Computed values

## SrLaAuSTe2 (Cmcm), +1.6% biaxial strain in the (001) plane
r²SCAN results
remark: doubtful
average high-frequency dielectric constant: 8.224
zero-frequency electronic refractive index (directional average): 2.868